Computed values

formula	method	volume increase due to the dopant [Å^3]	residual ΔE after dopant removal [eV]	magnitude of the volume change remaining once the dopant is removed [Å^3]
a-Ti<sub>0.50</sub>Si<sub>0.50</sub>/Si contact sample 23 with interstitial P in the film (site 1, neighbors: 3 Ti, 3 Si)	DFT-r2SCAN	4.78	0.00090	0.15